DFT results

Hf2Co3NiSi4 (hafnium cobalt nickel silicide) [P-4m2]; r²SCAN; calculated E_g: 0.0 eV